| crystal | space group | system | theory | remark | surface energy [J/m²] |
|---|---|---|---|---|---|
| wolframite-type GaTaO4 | P2/c | (001) surface, 5.0 Å film | r2SCAN meta-GGA | - | 1.41 |
| cubic GaCoFeTi (110) | No. 216 | 4.1-Å-thick slab | MACE-MPA-0 (machine-learned potential) | - | 2.08 |
| cubic VCo (110) | No. 221 | 6.1-Å-thick slab | DFT (PBEsol) | - | 2.43 |
| monoclinic Pd$_{6}$Ca$_{2}$Sb (110) | No. 12 | 9.7-Å-thick slab | r2SCAN meta-GGA | - | 1.23 |
| tetragonal NiPdCo$_{2}$ (100) | No. 119 | 3.6-Å-thick slab | HSE06 hybrid DFT | doubtful: it includes the strain energy of another functional's geometry | 1.53 |
| rhombohedral AlGa$_{2}$Ca$_{4}$ (0001) | No. 166 | 16.7-Å-thick slab | WC | doubtful: it includes the strain energy of another functional's geometry | 0.58 |
| monoclinic TcRb$_{2}$Br$_{2}$I$_{4}$ (001) | No. 12 | 12.6-Å-thick slab | DFT (PBEsol) | - | 0.07 |
| rhombohedral Y$_{3}$MgN (10$\bar{1}$0) | No. 167 | 3.9-Å-thick slab | DFT (PBEsol) | - | 1.17 |